{"compound": "Cs₂K₂Mg₄SbAs₃", "space_group": "I4mm", "method": "DFT (LDA)", "electron effective mass m* [m_0]": 0.12}
{"compound": "Li₂EuGeS₄", "space_group": "I4̄2m", "system": "Pb-on-Li substitution (PbLi), 1 in 8", "method": "DFT-r2SCAN", "total spin moment per cell [μ_B]": 29, "maximum site-projected spin moment [μ_B]": 6.931}